{"compound": "Ca2MnAlO5", "space_group": "Ima2", "method": "r2SCAN+U", "formation energy [eV per atom]": -3.02}
{"compound": "Pt2Ge (101)", "space_group": "I4/mmm, #139", "method": "RPBE", "adsorption energy of H by RPBE [eV]": -0.09, "adsorption energy of CO by RPBE [eV]": -1.14, "adsorption energy of H less that of CO by RPBE [eV]": 1.05}
{"compound": "Ti3GaN", "space_group": "Pm-3m, #221", "method": "DFT (r2SCAN)", "volume [Å³ per atom]": 13.7}
{"compound": "Pr3SiBr5", "space_group": "C2/m, #12", "method": "r2SCAN+rVV10", "remark": "4f moments left out", "magnetic moment [μB per atom]": 0.00}
{"compound": "CdGeAs2N4", "space_group": "P21", "system": "(001) surface", "method": "r2SCAN+rVV10", "ionization energy [eV]": 5.32}
{"compound": "ZrGaAlGe", "space_group": "I-4m2", "system": "(110) surface", "method": "DFT (r2SCAN)", "surface energy [J/m²]": 1.06}
{"compound": "Ta9As2S6", "space_group": "P-62m, #189", "method": "DFT (r2SCAN)", "formation energy [eV per atom]": -0.75}
{"compound": "NaCu3O4", "space_group": "Pm-3n, #223", "method": "r2SCAN+U+rVV10", "density [g/cm³]": 5.84, "states at Fermi level [per eV per atom]": 0.147}